Relaxed structures from a DFT study of interstitial H near the interface of amorphous Al2O3 on β-Ga2O3(-201)

They can include metastable forms and reference structures, such as a clean host or a free molecule. Learned potentials proposed many of the starting structures, and made any amorphous part.

A periodic cell (Al48Ga60HO162, charge +1), relaxed in r2SCAN:
271
Lattice="10.5862 0 0 0.3246 10.5813 0 0 0 25.3893" pbc="T T T"
Al 0.475 9.923 0.033
Ga 5.976 8.672 0.126
Ga 3.687 6.648 0.219
Ga 7.839 0.134 0.424
Ga 9.889 2.247 0.351
Ga 1.7 4.227 0.442
O 3.387 4.847 0.828
O 5.454 6.933 0.79
O 7.611 9.067 1.041
O 0.994 2.665 1.091
O 0.408 5.505 1.078
O 4.772 9.943 1.105
O 9.599 0.461 1.186
O 3.891 1.903 1.236
O 6.214 4.007 1.156
O 8.395 6.121 1.163
O 6.658 1.422 1.264
O 2.616 7.681 1.285
O 10.494 8.482 1.314
O 1.857 10.42 1.317
O 8.822 3.374 1.414
Ga 6.465 5.87 2.017
Ga 4.349 3.749 2.084
Ga 2.086 1.591 2.23
Ga 1.045 7.174 2.241
Ga 8.698 8.012 2.185
Ga 3.22 9.266 2.161
Ga 5.076 0.781 2.413
Ga 7.278 2.884 2.477
Ga 9.387 4.933 2.478
Ga 10.847 10.102 2.631
O 4.948 5.295 3.131
O 2.775 3.195 3.171
O 7.129 7.346 3.159
O 3.323 0.377 3.296
O 5.512 2.515 3.332
O 9.898 6.702 3.259
O 7.671 4.624 3.358
O 2.074 6.021 3.429
O 4.29 8.181 3.416
O 1.492 8.821 3.407
O 0.637 1.063 3.498
O 9.266 9.433 3.465
O 6.458 10.249 3.514
O 8.327 1.757 3.609
O 10.523 3.918 3.578
Ga 3.788 6.486 3.94
Ga 5.992 8.525 4.002
Ga 10.014 2.251 4.149
Ga 1.664 4.345 4.062
Ga 7.799 0.089 4.154
Ga 3.188 0.522 5.146
Ga 9.749 6.873 5.122
Ga 5.376 2.642 5.183
Ga 7.558 4.758 5.201
Ga 1.371 8.956 5.241
O 4.887 0.96 5.726
O 9.257 5.204 5.74
O 0.838 7.282 5.744
O 7.066 3.079 5.768
O 3.054 9.437 5.751
O 4.225 3.833 5.944
O 1.486 4.482 5.929
O 6.407 5.952 5.941
O 3.661 6.602 5.853
O 8.607 8.045 5.948
O 5.86 8.706 5.888
O 7.683 0.253 5.999
O 2.059 1.71 5.972
O 9.865 2.384 6.002
O 10.786 10.165 5.989
Ga 4.847 5.38 6.926
Ga 1.894 6.23 6.93
Ga 7.051 7.478 6.941
Ga 4.092 8.347 6.912
Ga 0.499 1.132 6.988
Ga 8.105 2.017 7.007
Ga 2.674 3.249 6.964
Ga 10.286 4.136 6.981
Ga 9.229 9.58 6.981
Ga 6.25 10.472 6.96
O 5.272 7.127 7.949
O 9.303 0.777 8.018
O 6.551 1.429 8.024
O 0.912 2.899 7.994
O 8.732 3.555 8.036
O 3.091 5.019 7.962
O 0.354 5.649 8.012
O 2.527 7.769 7.957
O 7.455 9.211 7.974
O 4.712 9.879 7.973
O 1.532 0.065 8.225
O 3.715 2.196 8.221
O 5.882 4.332 8.225
O 8.074 6.417 8.228
O 10.26 8.524 8.227
Ga 3.236 0.499 8.746
Ga 5.402 2.647 8.757
Ga 7.577 4.751 8.806
Ga 9.777 6.842 8.78
Ga 1.379 8.954 8.764
Ga 0.762 3.053 9.844
Ga 2.898 5.177 9.807
Ga 5.125 7.297 9.792
Ga 7.346 9.322 9.82
Ga 9.165 0.928 9.866
O 0.273 1.377 10.416
O 2.466 3.488 10.396
O 4.593 5.634 10.363
O 6.821 7.665 10.414
O 9.001 9.827 10.423
O 6.135 10.512 10.545
O 3.105 0.652 10.611
O 10.188 4.253 10.628
O 1.779 6.363 10.646
O 3.958 8.452 10.595
O 1.23 9.107 10.627
O 8.003 2.119 10.712
O 5.33 2.783 10.658
O 7.421 4.855 10.696
O 9.634 7.003 10.651
Ga 6.433 1.397 11.542
Ga 5.583 4.58 11.546
Ga 1.327 0.289 11.614
Ga 3.506 2.412 11.634
Ga 4.594 9.963 11.613
Ga 8.682 3.672 11.696
Ga 0.239 5.784 11.681
Ga 7.876 6.651 11.687
Ga 2.42 7.883 11.659
Ga 10.063 8.751 11.656
O 1.987 1.81 12.637
O 4.126 3.972 12.617
O 10.683 10.296 12.628
O 4.736 1.173 12.655
O 6.288 6.035 12.677
O 8.499 8.188 12.66
O 2.857 9.624 12.658
O 7.486 0.46 12.815
O 9.726 2.582 12.836
O 1.288 4.693 12.846
O 9.121 5.466 12.762
O 0.671 7.566 12.779
O 5.667 8.903 12.817
O 3.452 6.851 12.924
O 7.068 3.546 13.061
H 6.932 4.518 13.192
Ga 9.192 0.91 13.348
Ga 0.829 3.009 13.389
Ga 2.961 5.155 13.444
Ga 7.342 9.364 13.424
Ga 5.144 7.268 13.47
Al 2.783 9.768 14.43
Al 4.661 1.223 14.463
Al 9.199 5.566 14.585
Al 0.571 7.702 14.597
O 6.284 1.666 14.938
O 4.445 10.169 14.911
Al 7.07 3.264 15.026
O 1.299 0.291 15.145
O 8.75 3.955 15.092
O 0.237 6.036 15.111
O 9.073 1.002 15.178
O 0.806 2.948 15.22
O 2.165 8.278 15.159
O 3.563 2.332 15.342
O 5.75 4.505 15.321
O 2.93 5.072 15.253
O 8.019 6.691 15.317
O 5.332 7.373 15.311
O 7.267 9.473 15.269
O 9.974 8.791 15.416
Al 1.914 1.742 15.992
Al 6.443 6.107 15.982
Al 7.236 0.647 16.128
Al 4.102 3.917 16.115
Al 9.749 2.828 16.19
Al 5.541 9.06 16.169
Al 10.477 10.411 16.183
Al 1.413 5.205 16.448
Al 8.457 8.252 16.403
O 7.764 2.498 16.756
Al 2.322 8.361 16.972
O 5.619 0.122 17.054
O 0.055 1.434 17.143
O 10.56 4.216 17.201
O 6.747 8.068 17.335
O 3.937 9.073 17.252
O 8.687 10.325 17.276
O 2.696 4.21 17.422
O 1.518 6.82 17.35
O 1.027 9.522 17.445
O 6.939 5.288 17.456
O 2.594 1.074 17.551
O 5.107 3.501 17.709
O 9.323 7.199 17.705
Al 4.077 0.156 17.919
Al 6.962 3.44 18.105
Al 1.052 0.487 18.298
Al 8.268 5.925 18.395
Al 3.82 4.114 18.746
Al 0.344 7.414 18.712
Al 7.793 0.454 18.903
Al 10.268 4.09 18.925
O 8.51 4.204 18.948
O 6.692 1.888 19.121
Al 6.631 8.222 19.125
O 10.703 5.741 19.567
O 2.108 7.902 19.626
O 4.397 0.438 19.659
O 4.183 5.561 19.67
O 7.515 6.776 19.743
O 4.929 8.325 19.71
O 7.55 9.57 19.751
O 9.159 0.654 19.926
O 0.497 2.846 19.855
O 10.312 8.572 19.937
O 1.181 0.167 19.957
O 3.504 2.922 20.007
Al 3.61 7.17 20.132
Al 5.256 2.055 20.255
Al 1.963 3.043 20.836
Al 4.436 9.707 20.797
Al 10.547 1.252 20.93
O 5.846 3.708 20.936
Al 1.251 9.098 20.856
Al 9.082 9.562 20.915
Al 5.047 5.285 21.336
Al 0.341 5.803 21.321
Al 8.004 6.474 21.424
O 1.679 4.638 21.673
O 9.257 5.212 21.845
O 4.1 6.845 21.812
O 2.935 9.415 21.765
O 10.628 10.214 21.942
O 5.442 1.458 21.952
O 1.584 1.801 21.968
O 0.925 7.304 22.008
O 8.671 8.005 21.954
O 6.418 6.222 22.086
O 5.563 9.3 22.085
O 9.513 2.188 22.246
O 8.165 10.524 22.332
O 4.305 4.374 22.742
Al 6.179 0.05 22.752
Al 5.63 3.113 22.75
Al 5.494 7.628 22.836
Al 8.909 3.713 22.906
Al 9.276 0.629 23.233
Al 2.67 4.742 23.172
O 7.207 3.687 23.485
Al 3.115 9.396 23.56
Al 1.751 1.704 23.693
Al 0.995 7.353 23.742
Al 8.639 8.268 23.704
O 6.928 7.943 24.003
O 3.068 0.516 24.105
O 2.079 3.392 24.157
O 2.213 6.114 24.219
O 4.28 8.147 24.194
O 9.883 7.02 24.252
O 1.539 8.937 24.267
O 0.249 1.013 24.371
O 5.285 2.399 24.397
O 9.769 4.123 24.419
O 9.426 9.71 24.418
O 6.211 10.482 24.506
O 8.27 1.657 24.681
Al 4.502 0.959 25.145
Al 6.828 2.868 25.144
Al 9.594 5.636 25.304

A periodic cell (Al48Ga60HO162, charge -1), relaxed in r2SCAN:
271
Lattice="10.5862 0 0 0.3246 10.5813 0 0 0 25.3893" pbc="T T T"
Al 0.456 9.941 0.03
Ga 5.965 8.684 0.127
Ga 3.676 6.658 0.22
Ga 7.823 0.148 0.418
Ga 9.873 2.257 0.35
Ga 1.688 4.236 0.453
O 3.378 4.855 0.823
O 5.447 6.939 0.781
O 7.605 9.076 1.031
O 0.982 2.669 1.085
O 0.399 5.519 1.071
O 4.762 9.953 1.103
O 9.589 0.469 1.178
O 3.88 1.911 1.243
O 6.202 4.022 1.167
O 8.387 6.135 1.165
O 6.648 1.436 1.266
O 2.607 7.695 1.28
O 10.488 8.492 1.308
O 1.847 10.429 1.313
O 8.805 3.39 1.405
Ga 6.453 5.883 2.027
Ga 4.339 3.76 2.096
Ga 2.077 1.598 2.234
Ga 8.69 8.023 2.185
Ga 3.213 9.272 2.173
Ga 1.041 7.184 2.25
Ga 5.068 0.79 2.426
Ga 7.267 2.897 2.492
Ga 9.378 4.946 2.486
Ga 10.843 10.108 2.632
O 4.939 5.307 3.131
O 2.762 3.209 3.159
O 7.12 7.358 3.151
O 3.317 0.379 3.298
O 5.503 2.521 3.342
O 9.898 6.713 3.259
O 7.667 4.635 3.366
O 2.081 6.022 3.419
O 4.294 8.175 3.409
O 1.494 8.827 3.403
O 9.258 9.442 3.449
O 0.629 1.075 3.482
O 6.461 10.243 3.499
O 8.333 1.754 3.584
O 10.53 3.921 3.556
Ga 3.787 6.49 3.973
Ga 5.989 8.527 4.025
Ga 1.663 4.354 4.079
Ga 7.795 0.096 4.157
Ga 10.011 2.261 4.151
Ga 9.764 6.873 5.139
Ga 3.202 0.511 5.163
Ga 5.385 2.639 5.212
Ga 7.567 4.76 5.226
Ga 1.392 8.943 5.251
O 4.909 0.94 5.702
O 7.091 3.064 5.738
O 9.281 5.192 5.712
O 0.869 7.26 5.721
O 3.085 9.412 5.73
O 4.234 3.837 5.949
O 1.506 4.479 5.934
O 3.676 6.594 5.87
O 8.61 8.039 5.947
O 5.871 8.695 5.897
O 7.692 0.247 5.989
O 2.077 1.714 5.958
O 9.879 2.383 5.989
O 6.413 5.951 5.955
O 10.799 10.159 5.953
Ga 4.106 8.341 6.945
Ga 0.515 1.123 6.979
Ga 8.114 2.019 7.024
Ga 2.695 3.243 6.996
Ga 10.298 4.136 6.989
Ga 4.867 5.365 6.977
Ga 1.91 6.225 6.962
Ga 7.062 7.472 6.982
Ga 9.244 9.576 6.982
Ga 6.263 10.471 6.977
O 9.339 0.752 7.972
O 6.549 1.436 7.988
O 0.925 2.889 7.977
O 8.736 3.57 7.996
O 3.112 5.014 7.991
O 0.357 5.657 7.992
O 5.285 7.119 7.977
O 2.534 7.773 7.955
O 7.468 9.217 7.979
O 4.72 9.881 7.969
O 1.571 0.036 8.176
O 3.759 2.176 8.21
O 5.916 4.295 8.229
O 8.093 6.386 8.227
O 10.295 8.494 8.184
Ga 3.251 0.497 8.774
Ga 5.435 2.623 8.847
Ga 9.784 6.836 8.804
Ga 1.388 8.954 8.786
Ga 7.594 4.727 8.868
Ga 9.238 0.863 9.838
Ga 0.774 3.034 9.845
Ga 2.955 5.143 9.872
Ga 5.172 7.284 9.85
Ga 7.352 9.372 9.853
O 0.364 1.312 10.329
O 2.481 3.442 10.358
O 4.657 5.608 10.388
O 6.877 7.687 10.393
O 9.072 9.752 10.35
O 8.065 2.085 10.498
O 5.844 0.008 10.551
O 3.133 0.646 10.623
O 10.2 4.267 10.554
O 3.998 8.461 10.616
O 1.246 9.097 10.634
O 5.343 2.781 10.711
O 7.456 4.834 10.741
O 1.814 6.345 10.664
O 9.658 6.98 10.659
Ga 3.553 2.406 11.643
Ga 4.646 10.015 11.62
Ga 1.312 0.309 11.679
Ga 6.562 1.476 11.657
Ga 8.739 3.577 11.656
Ga 5.583 4.636 11.74
Ga 0.229 5.764 11.672
Ga 7.888 6.603 11.701
Ga 2.431 7.901 11.655
Ga 10.06 8.775 11.71
O 10 2.522 12.638
O 3.911 4.041 12.551
O 6.268 6.237 12.638
O 10.64 10.352 12.626
O 7.558 0.2 12.683
O 4.768 1.191 12.716
O 2.076 1.778 12.68
O 8.55 8.089 12.696
O 2.852 9.628 12.668
O 9.097 5.377 12.776
O 0.673 7.561 12.784
O 7.597 2.621 12.909
O 1.233 4.728 12.885
O 5.646 8.966 12.857
O 3.419 6.901 12.966
H 6.103 3.974 13.068
Ga 9.071 1.069 13.28
Ga 0.943 3.004 13.421
Ga 7.37 9.245 13.441
Ga 2.889 5.223 13.475
Ga 5.106 7.34 13.49
Al 6.898 3.342 14.423
Al 2.769 9.752 14.433
Al 4.652 1.211 14.513
Al 9.131 5.495 14.596
Al 0.539 7.659 14.591
O 6.261 1.753 15.024
O 4.42 10.162 14.961
O 8.536 3.889 15.104
O 10.76 5.997 15.13
O 1.277 0.265 15.154
O 9.052 1.03 15.153
O 0.757 2.951 15.244
O 2.143 8.253 15.158
O 5.659 4.509 15.261
O 2.868 5.069 15.281
O 7.996 6.677 15.322
O 5.317 7.377 15.336
O 7.244 9.478 15.27
O 3.514 2.317 15.362
O 9.965 8.77 15.389
Al 6.417 6.044 15.911
Al 1.851 1.731 16.023
Al 7.294 0.684 16.1
Al 4.07 3.905 16.096
Al 10.481 10.385 16.123
Al 9.619 2.746 16.205
Al 5.55 9.057 16.184
Al 1.345 5.16 16.448
Al 8.443 8.309 16.427
Al 2.324 8.32 16.957
O 5.633 0.127 17.084
O 0.087 1.383 17.116
O 7.967 2.24 17.111
O 10.463 4.188 17.195
O 8.717 10.214 17.217
O 3.93 9.053 17.276
O 2.635 4.178 17.439
O 6.904 5.263 17.416
O 1.5 6.791 17.357
O 6.742 8.096 17.356
O 1.014 9.456 17.449
O 2.584 1.04 17.559
O 5.078 3.507 17.692
O 9.298 7.205 17.707
Al 4.076 0.15 17.923
Al 6.953 3.417 18.09
Al 1.046 0.424 18.277
Al 8.189 5.962 18.364
Al 3.795 4.123 18.728
Al 0.313 7.439 18.681
Al 7.791 0.581 18.787
Al 10.2 4.121 18.922
O 8.449 4.275 18.998
Al 6.622 8.298 19.116
O 6.611 1.934 19.191
O 10.697 5.761 19.561
O 2.095 7.921 19.641
O 4.349 0.457 19.676
O 4.162 5.57 19.671
O 7.473 6.83 19.729
O 4.918 8.354 19.724
O 7.54 9.665 19.699
O 9.136 0.707 19.88
O 0.447 2.891 19.871
O 10.288 8.598 19.925
O 1.153 0.185 19.952
O 3.475 2.955 20.019
Al 3.602 7.188 20.114
Al 5.2 2.078 20.286
Al 1.924 3.08 20.826
Al 1.219 9.118 20.848
Al 4.399 9.726 20.802
Al 10.515 1.289 20.896
Al 9.041 9.628 20.852
O 5.803 3.731 20.99
Al 5.019 5.309 21.347
Al 0.318 5.834 21.306
Al 7.978 6.51 21.395
O 1.653 4.669 21.682
O 9.231 5.252 21.845
O 4.079 6.875 21.805
O 2.902 9.443 21.778
O 8.633 8.048 21.928
O 10.588 10.256 21.919
O 5.379 1.486 21.988
O 1.564 1.832 21.961
O 0.892 7.334 22.01
O 6.4 6.249 22.081
O 5.532 9.329 22.093
O 9.486 2.222 22.24
O 8.133 10.568 22.318
Al 6.15 0.081 22.749
Al 5.599 3.147 22.774
O 4.284 4.426 22.786
Al 5.475 7.652 22.828
Al 8.883 3.748 22.899
Al 9.254 0.654 23.213
Al 2.638 4.765 23.179
O 7.188 3.711 23.504
Al 3.097 9.416 23.564
Al 1.732 1.723 23.683
Al 0.971 7.375 23.741
Al 8.619 8.295 23.676
O 6.91 7.968 23.996
O 3.051 0.537 24.11
O 2.055 3.41 24.159
O 2.187 6.139 24.222
O 9.857 7.045 24.247
O 4.262 8.164 24.194
O 1.519 8.957 24.266
O 0.232 1.03 24.361
O 5.268 2.425 24.42
O 9.751 4.151 24.41
O 9.407 9.732 24.401
O 6.198 10.504 24.506
O 8.255 1.674 24.681
Al 4.488 0.975 25.153
Al 6.82 2.885 25.158
Al 9.581 5.658 25.302

A periodic cell (Al48Ga60HO162, charge -1), relaxed in r2SCAN:
271
Lattice="10.5862 0 0 0.3246 10.5813 0 0 0 25.3893" pbc="T T T"
Al 0.465 9.941 0.026
Ga 5.973 8.685 0.124
Ga 3.682 6.662 0.219
Ga 9.88 2.258 0.344
Ga 7.829 0.149 0.413
Ga 1.692 4.24 0.447
O 3.382 4.859 0.82
O 5.453 6.942 0.78
O 7.61 9.079 1.028
O 0.985 2.674 1.08
O 0.403 5.521 1.068
O 4.767 9.957 1.099
O 9.594 0.472 1.172
O 3.883 1.915 1.236
O 6.205 4.026 1.161
O 8.392 6.137 1.157
O 6.655 1.44 1.261
O 2.61 7.699 1.279
O 10.492 8.496 1.303
O 1.852 10.433 1.308
O 8.805 3.393 1.394
Ga 6.458 5.885 2.022
Ga 4.343 3.764 2.088
Ga 2.079 1.604 2.228
Ga 1.042 7.192 2.248
Ga 8.694 8.027 2.181
Ga 3.215 9.279 2.168
Ga 5.068 0.795 2.422
Ga 7.271 2.901 2.485
Ga 9.381 4.952 2.477
Ga 10.844 10.115 2.627
O 4.94 5.313 3.125
O 7.122 7.364 3.144
O 2.762 3.215 3.153
O 3.316 0.386 3.293
O 5.503 2.529 3.329
O 9.897 6.72 3.253
O 7.667 4.643 3.353
O 2.079 6.028 3.415
O 4.294 8.184 3.402
O 1.491 8.835 3.402
O 9.258 9.452 3.44
O 0.629 1.082 3.474
O 10.528 3.926 3.55
O 6.461 10.251 3.493
O 8.335 1.763 3.581
Ga 3.787 6.497 3.961
Ga 5.99 8.534 4.016
Ga 10.014 2.267 4.149
Ga 1.662 4.36 4.072
Ga 7.794 0.104 4.151
Ga 9.751 6.889 5.133
Ga 3.186 0.528 5.157
Ga 5.369 2.659 5.195
Ga 7.556 4.779 5.209
Ga 1.378 8.96 5.251
O 4.895 0.961 5.692
O 7.075 3.084 5.724
O 9.27 5.206 5.706
O 0.854 7.276 5.722
O 3.072 9.43 5.729
O 2.046 1.732 5.934
O 4.21 3.858 5.916
O 1.489 4.494 5.927
O 6.398 5.98 5.916
O 3.664 6.612 5.857
O 8.595 8.071 5.914
O 5.857 8.714 5.887
O 10.778 10.181 5.944
O 7.676 0.271 5.982
O 9.868 2.4 5.986
Ga 4.848 5.394 6.939
Ga 4.098 8.355 6.943
Ga 0.494 1.145 6.976
Ga 8.092 2.039 7.011
Ga 2.669 3.26 6.971
Ga 10.287 4.147 6.991
Ga 1.897 6.236 6.96
Ga 7.046 7.5 6.95
Ga 9.226 9.598 6.969
Ga 6.248 10.498 6.971
O 2.523 7.786 7.938
O 9.306 0.781 7.975
O 6.529 1.464 7.992
O 0.915 2.905 7.992
O 8.724 3.583 7.99
O 3.107 5.025 7.978
O 0.345 5.667 7.988
O 5.277 7.129 7.974
O 7.456 9.24 7.965
O 4.709 9.898 7.955
O 1.54 0.05 8.159
O 3.719 2.178 8.155
O 5.904 4.325 8.161
O 8.098 6.427 8.164
O 10.274 8.52 8.17
Ga 3.225 0.505 8.744
Ga 5.376 2.673 8.786
Ga 7.575 4.777 8.79
Ga 9.777 6.857 8.784
Ga 1.375 8.962 8.761
Ga 9.208 0.905 9.838
Ga 7.35 9.347 9.835
Ga 0.807 3.029 9.877
Ga 3.005 5.13 9.866
Ga 5.184 7.237 9.866
O 0.316 1.325 10.349
O 2.517 3.448 10.387
O 4.696 5.561 10.423
O 6.891 7.672 10.379
O 9.05 9.794 10.363
O 3.083 0.598 10.578
O 8.073 2.135 10.601
O 5.261 2.798 10.616
O 10.238 4.228 10.648
O 7.51 4.924 10.631
O 1.843 6.324 10.647
O 9.688 6.992 10.634
O 4.017 8.422 10.63
O 1.249 9.07 10.603
O 6.162 10.54 10.581
Ga 6.594 1.411 11.525
Ga 1.358 0.268 11.605
Ga 3.54 2.375 11.689
Ga 8.678 3.696 11.693
Ga 5.736 4.513 11.743
Ga 0.28 5.771 11.69
Ga 7.899 6.616 11.698
Ga 2.452 7.853 11.661
Ga 10.086 8.732 11.652
Ga 4.599 9.985 11.661
O 1.867 1.858 12.534
O 6.283 6.169 12.625
O 10.748 10.259 12.615
O 4.161 3.921 12.695
O 8.555 8.125 12.655
O 2.824 9.534 12.662
O 7.676 0.281 12.757
O 4.239 0.966 12.819
H 6.036 2.028 12.755
O 9.207 5.464 12.778
O 0.7 7.525 12.771
O 9.688 2.573 12.86
O 7.146 3.771 12.854
O 1.323 4.688 12.866
O 5.69 8.938 12.856
O 3.457 6.827 12.96
Ga 9.269 0.868 13.36
Ga 0.793 3.024 13.394
Ga 7.4 9.296 13.424
Ga 2.997 5.125 13.467
Ga 5.143 7.302 13.468
Al 2.818 9.728 14.422
Al 4.657 1.176 14.512
Al 6.926 3.398 14.546
Al 9.162 5.482 14.598
Al 0.587 7.632 14.582
O 6.314 1.747 14.989
O 4.466 10.108 15.017
O 1.321 0.239 15.146
O 0.211 5.972 15.134
O 9.105 0.976 15.198
O 0.759 2.91 15.229
O 8.589 3.869 15.158
O 5.677 4.517 15.244
O 2.184 8.231 15.16
O 2.901 5.035 15.28
O 8.026 6.663 15.32
O 5.341 7.362 15.323
O 7.283 9.469 15.266
O 3.549 2.295 15.39
O 10.009 8.744 15.389
Al 6.442 6.061 15.924
Al 1.881 1.707 16.007
Al 7.327 0.653 16.099
Al 4.086 3.885 16.111
Al 9.671 2.724 16.228
Al 5.574 9.037 16.175
Al 10.513 10.341 16.175
Al 8.478 8.287 16.418
Al 1.383 5.153 16.45
Al 2.365 8.302 16.956
O 5.681 0.114 17.091
O 0.128 1.361 17.134
O 7.99 2.207 17.116
O 10.517 4.165 17.205
O 8.753 10.176 17.228
O 6.765 8.063 17.345
O 3.968 9.025 17.305
O 2.671 4.174 17.45
O 6.936 5.242 17.408
O 1.535 6.778 17.361
O 1.055 9.437 17.462
O 2.624 1.022 17.555
O 5.112 3.498 17.692
O 9.33 7.186 17.704
Al 4.115 0.131 17.92
Al 6.987 3.396 18.102
Al 1.099 0.41 18.285
Al 8.22 5.944 18.36
Al 3.829 4.113 18.737
Al 0.345 7.428 18.683
Al 7.81 0.562 18.785
Al 10.235 4.11 18.926
O 8.482 4.256 18.991
Al 6.644 8.278 19.11
O 6.636 1.92 19.2
O 10.721 5.751 19.564
O 2.115 7.905 19.65
O 4.376 0.443 19.675
O 4.192 5.561 19.675
O 7.498 6.81 19.723
O 4.946 8.335 19.733
O 7.559 9.646 19.695
O 9.152 0.694 19.881
O 0.472 2.878 19.876
O 10.31 8.586 19.924
O 1.177 0.173 19.96
O 3.499 2.942 20.022
Al 3.624 7.176 20.119
Al 5.222 2.064 20.289
Al 1.949 3.07 20.831
Al 9.06 9.617 20.849
Al 4.421 9.713 20.801
Al 10.534 1.278 20.894
Al 1.238 9.104 20.853
O 5.825 3.722 20.99
Al 0.339 5.827 21.308
Al 5.041 5.3 21.35
Al 7.998 6.502 21.393
O 1.675 4.663 21.681
O 9.25 5.244 21.842
O 4.095 6.862 21.812
O 2.922 9.432 21.778
O 8.649 8.041 21.925
O 10.605 10.246 21.919
O 5.396 1.478 21.991
O 1.583 1.824 21.964
O 0.908 7.329 22.011
O 6.42 6.244 22.079
O 5.549 9.321 22.095
O 9.502 2.215 22.237
O 8.148 10.558 22.315
Al 6.167 0.074 22.75
Al 5.617 3.139 22.774
O 4.302 4.417 22.785
Al 5.491 7.645 22.829
Al 8.899 3.741 22.896
Al 9.268 0.648 23.209
Al 2.658 4.763 23.179
O 7.204 3.71 23.502
Al 3.11 9.414 23.564
Al 1.746 1.721 23.686
Al 0.983 7.374 23.742
Al 8.631 8.293 23.673
O 6.923 7.963 23.996
O 3.064 0.534 24.11
O 2.07 3.408 24.158
O 2.199 6.137 24.221
O 9.869 7.042 24.243
O 4.275 8.162 24.194
O 1.531 8.956 24.265
O 0.243 1.028 24.359
O 5.283 2.422 24.419
O 9.766 4.148 24.407
O 9.418 9.729 24.399
O 6.212 10.502 24.507
O 8.265 1.672 24.674
Al 4.501 0.974 25.152
Al 6.833 2.887 25.157
Al 9.588 5.657 25.297
